{"formula": "O vacancy with added H and F near the interface of nitrided SiO2 on the polar faces of 4H-SiC", "case": "0.9 Å inside the nitrided a-SiO₂ layer from interface 1, the (0001) Si face of 4H-SiC", "xc": "TASK", "remark": "one site in one model; one charge is only metastable; the same calculation in HSE06 missed its lab check", "transition level above valence band of 4H-SiC (+1/0) [eV]": -0.99}
{"formula": "La atom inserted into amorphous Ni₅₀Ta₅₀", "case": "initially placed in the largest voids and relaxed, averaged over sites", "xc": "r2SCAN", "remark": "this method missed its lab check; a learned potential made the glass; single hops understate the barrier to diffusion", "barrier of the easiest single hop [eV]": 1.77}
{"formula": "wurtzite AlN:Mg,Hf (12.5 cation% Mg, 12.5 cation% Hf, dopants filling adjacent basal cation planes sequentially)", "case": "mechanically free, Al₃₆Mg₆Hf₆N₄₈ cell, homogeneous polarity inversion along the layered hexagonal pathway", "xc": "PBEsol", "remark": "the same calculation in r2SCAN+rVV10 missed its lab check; real films switch at far lower fields", "intrinsic coercive field from the path's steepest slope (forward) [MV/cm]": 22.2, "intrinsic coercive field from the path's steepest slope (backward) [MV/cm]": 22.2}
{"formula": "Ga vacancy near the SiO₂/GaN interface, polar faces", "case": "0.6 Å deep in GaN from interface 1, the Ga-polar (0001) face of GaN in contact with SiO₂, coordinated by 3 N and 1 O", "xc": "HSE06", "remark": "one site in one model; includes a wider rearrangement of the stack; the carrier is trapped on other atoms nearby; not converged with the cell's size; this method missed its lab check", "effective correlation energy U (charge +3) [eV]": 1.65, "effective correlation energy U (charge +2) [eV]": -0.74}
{"formula": "gaseous La(SiMe3)Cl2⁺", "case": "doublet, cation of: dichloro(trimethylsilyl)lanthanum", "xc": "ωB97X-D3(BJ)", "La-Si distance [Å]": 3.003, "La-Cl distance (center to ligand) [Å]": 2.537, "Cl-La-Cl angle [degrees]": 117, "smallest Cl-La-Si angle [degrees]": 85, "largest Cl-La-Si angle [degrees]": 86}
{"formula": "W", "sg": "Im3̄m, #229", "case": "ordered alloy with magnesium at a site fraction x = 1/16 on the tungsten sublattice, charge-neutral W₁₅Mg cell with Pm-3m symmetry, uniaxial tensile loading along [100], all other stress components relaxed to zero", "xc": "r2SCAN", "transverse strain (along [010], at 15% tensile strain) [%]": -4.5, "transverse strain (along [010], at 17.5% tensile strain) [%]": -5.4, "transverse strain (along [010], at 20% tensile strain) [%]": -6.4}
{"formula": "bare (100) surface of TiN", "case": "ordered monolayer of the alkyne C8H6 (R-C≡CH → RCC* + ½ H2, R = phenyl)", "xc": "r²SCAN+rVV10 on rev-vdW-DF2 geometries", "remark": "this kind of calculation missed its lab check", "packing density with the lowest energy per molecule (out of 3.2, 3.74 and 4.48) [molecules/nm²]": 3.20}
{"formula": "β-Ga₂O₃", "sg": "C2/m, #12", "case": "nearest-neighbor Be(Ga)–Ti(Ga) pair, charge +1, spin 1/2, on the Ga site with 4 O at a mean 1.84 Å and the Ga site with 6 O at a mean 2.00 Å, about Cs symmetry, nucleus: Ga with 6 O at 1.94 to 2.10 Å, 4.18 Å from the atom with the most spin, mean of 2 alike", "xc": "HSE06", "remark": "the isotropic part lacks core polarization", "principal ⁶⁹Ga hyperfine value (smallest in size) [MHz]": -2.89, "principal ⁶⁹Ga hyperfine value (middle in size) [MHz]": -3.48, "principal ⁶⁹Ga hyperfine value (largest in size) [MHz]": -3.63}